DFT results

aqueous-phase scission of the silicon–oxygen bond in SiF₃-OSiH₃ (a molecular model for SiO₂) by HF, no further explicit waters, etchant at 1 mol/L, associative path by PBE0-D3(BJ)/SMD//B3LYP-D4 (remark: this method missed its lab check) -> ΔG‡ at 25 °C (maximum rise in G from the reactants or any prior minimum) 101.4 kJ mol⁻¹, per-bond log10 TST rate (rate in s⁻¹) for 1 M etchant at T = 25 °C -5.0
bare (0001)-oriented slab of hexagonal La₂O₃, C atom (bonded to H and 2 C, and to La of the surface) of intact adsorbed hexafluoroacetylacetone (enol), adsorbed at a surface density of 0.83 × 10¹⁴ per cm² by r2SCAN ΔSCF on r2SCAN+rVV10 geometries (remark: not checked against measurements) -> initial-state part of the C 1s shift (relative to C bonded to H and 2 C in gaseous Hhfac) -1.42 eV
hydroxylated anatase TiO2(001), with 4.7 terminal OH per nm², surface O atom (bonded to 2 H and Ti; donating an H bond to Br, donating an H bond to O; 0.1 Å above the adsorbate-free surface's top heavy atom) beside reacted HBr (split into Br (with no bond to the surface) and H (on O)), coverage 0.78 per nm² by r2SCAN ΔSCF on r2SCAN+rVV10 geometries (remark: its lab check passed, but had no case like this; the real surface's full reconstruction is left out; other products may be lower) -> O 1s core ionization energy (relative to the vacuum level of the surface with no adsorbate, calibrated using one experimental peak) 537.48 eV, O 1s relative binding energy (substrate line set to zero) 1.83 eV, initial-state contribution to the O 1s core-level shift relative to the substrate peak 0.48 eV, ΔBE_final(O 1s) vs. substrate peak 1.35 eV
zircon-type hafnium(IV) silicate, yttrium–lanthanum defect pair (YHf–LaHf), lowest-energy structure taken separately for each charge by DD-r2SCAN (remark: not checked against measurements) -> V_rel (q = 0) 27.7 Å3
amorphous Ga2O3, H atom (neighbours Ga at 1.67 Å (which has 4 O), Ga at 1.89 Å (4 O); nearest O at 2.44 and 2.48 Å) at an O vacancy holding one H (charge -1; as H on metal; the missing O was bonded to 3 Ga; nearest metals Ga at 1.9 Å, Ga at 2.0 Å, Ga at 2.2 Å, Ga at 3.0 Å and Ga at 3.2 Å) by HSE06 on r2SCAN geometries (remark: such values missed their lab check, which had only other elements; a learned potential made the glass; metals trap two of the electrons) -> ²H quadrupolar coupling constant (C_Q) 0.068 MHz, η_Q 0.23
Ta-doped Σ13 (510)[001] symmetric tilt GB in fcc Cu, substitutional at Cu site, 1.02 solute atoms/nm² by r2SCAN + Landauer transport (remark: this method missed its lab check on pure metals' clean boundaries; may not be converged) -> excess specific resistance relative to the clean boundary 0.175 fΩ m², Sharvin-corrected specific resistance 0.287 fΩ m², mean electron reflectance 24.5 %, Landauer conductance divided by cross-sectional area 0.8527 ×10¹⁵ S/m²
free-standing rutile (P42/mnm) GeO₂(110) slab with 6 cation layers, 2×1 in-plane supercell, unpassivated by r2SCAN+rVV10 (remark: not checked against measurements) -> ECN of cation layer 1 from each surface, averaged over the two sides 5.3, ECN of cation layer 2 from each surface, averaged over the two sides 6.0, ECN of cation layer 3 from each surface, averaged over the two sides 6.0
sphalerite-structure GaN:(Li,Si) with 12.5 at.% Li and 25 at.% Si relative to all cations, fully relaxed, single Ga₃₀Si₁₂Li₆N₄₈ SQS by r2SCAN (remark: the same calculation in HSE06 missed its lab check) -> theoretical bandgap (counting any defect levels) 1.32 eV
reaction IrCp(CO)2* → Ir(CO)2* + (Cp)* on Ir(111) precovered with 1.9 (Cp) per nm², surface cell area 1.61 nm² by harmonic transition-state theory on optB88-vdW//rev-vdW-DF2 (remark: the same calculation in rev-vdW-DF2 missed its lab check on clean surfaces' barriers; an adsorbate's ring lies on the surface, and has nearly left its metal; the layer has a lower arrangement that the search missed; may be too fast, as any rise to the separated fragments isn't counted) -> 200 °C forward rate constant, log10(k/s⁻¹) 7.8, 300 °C forward rate constant, log10(k/s⁻¹) 8.9, 400 °C forward rate constant, log10(k/s⁻¹) 9.7
hydroxylated wurtzite ZnO(0001) with 5.6 bridging OH/nm², reaction O-SnCl3* + H2O → O-SnCl2(OH)* + HCl (co-reactant's ligand exchange; following O-H* + SnCl4 → O-SnCl3* + HCl; the grafted Sn is bonded to one O and one OH of the surface), 1.08 nm² surface cell by r2SCAN+rVV10 (remark: the polar slab has an unscreened field; the saddle may be that of another motion) -> difference in zero-point energy between the transition state and the adsorbed state -0.14 eV, zero-point energy correction to the transition-state energy relative to the separated reactants -0.01 eV
bare Ti(0001), ordered monolayer of the phosphonic acid C12H27O3P (R-PO(OH)2 → RPO3H* + ½ H2, R = dodecyl), 3.37 molecules per nm², 1 per cell by rev-vdW-DF2 (remark: this kind of calculation missed its lab check; r2SCAN+rVV10's magnetism here may be an artefact; such tilts were far too large; without spin, though the layer may be magnetic) -> angle between the chain axis and the surface normal 52 deg
cubic yttrium sesquioxide, hydrogen–aluminum defect pair (Hᵢ–Al_Y), charge 0, spin 1/2, on the Y site with 6 O at a mean 2.28 Å, about C1 symmetry, nucleus: O with 4 Y at 2.25 to 2.29 Å, 2.59 Å from the atom with the most spin by HSE06 (remark: this charge is never the stable one) -> ¹⁷O A-tensor eigenvalue of smallest magnitude -5.32 MHz, oxygen-17 hyperfine interaction tensor eigenvalue with the middle absolute value -5.36 MHz, ¹⁷O HFC principal value A_ii (greatest in magnitude) -24.6 MHz, core contribution to the ¹⁷O Fermi contact term 5.24 MHz